DFT results

At the BEEF-vdW level, Hg3CdO4 (space group Pm) (-2% biaxial strain in the (010) plane) shows a theoretical band gap Eg of 0.65 eV.
At the DFT (LDA) level, Na3HF2 (space group Immm) shows an electron effective mass m* of 0.69 m₀.
At the DFT-HSE06 level, δ-TiCu (space group P4/mmm) shows a theoretical band gap Eg of 0.00 eV.
At the DFT-HSE06 level, NaCdIrH6 (space group F-43m) (at 5 GPa) shows a theoretical direct band gap of 5.203 eV.
According to MS1, Ba3GeO5 (space group P-43m) (remark: doubtful) has an orientationally averaged effective hole mass (harmonic average) of 1.090 m₀.
At the GFN1-xTB (tight binding) level, SnGe6Si (space group P3m1) (at 0.5 GPa) shows a volume of 24.8 Å^3/atom.
At the DFT-r2SCAN level, Zr2Si2TeSe (space group P4mm) shows a cell length a of 3.627 Å, a c lattice constant of 9.637 Å, a ρ of 5.832 g/cc, a mean nearest-neighbour (NN) spacing of 2.734 Å and a mean separation ⟨d⟩ between silicon and its 8 closest neighbors of 2.687 Å.
According to TASK, Cd2GeSiN4 (space group I-4) has an electron effective mass m* of 0.24 m₀.
According to DFT-r2SCAN, Au3Zn2Al (space group Cmmm) (at 7.5 GPa) has a D(E) averaged from about 0.2 eV below to about 0.2 eV above EF of 0.195 states/eV per atom.
According to PET-MAD-S 1.6+D3(BJ) (machine-learned potential), ZnSF (space group C2) has a volume of 19.0 Å^3/atom.
At the DFT-PBEsol level, Sr4CaSe3S2 (space group Cm) shows an enthalpy of formation of -2.11 eV atom⁻¹.
According to DFT (LDA), BaHgGa2Al (space group I-4m2) has a volume of 22.3 Å^3/atom.
At the DFT-HSE06 level, Al7Ag (space group C2/m) (on the lattice of CuAl7) shows a theoretical band gap Eg of 0.00 eV.
According to DFT-PBEsol, ZnAuTi2 (space group I4/mmm) (on the lattice of Ti2PdZn) has a bulk resistivity at room temperature of 19.9 uOhm cm.
According to DFT-r2SCAN, half-Heusler MgPtSb (space group F-43m) (+0.5% biaxial strain in the (110) plane) has a theoretical band gap Eg of 0.00 eV.
At the DFT-PBEsol level, Ga3PtSr (space group I4mm) shows an elastic stiffness constant C33 of 131.9 GPa, an elastic stiffness constant C44 of 35.14 GPa, an intraband plasma frequency ωp (isotropic average) of 5.564 eV, a Drude ħω_p (ab-plane component) of 5.899 eV, a ħω_p,c of 4.823 eV and a ρ0λ averaged over transport directions of 12.24 10⁻¹⁶ Ω m².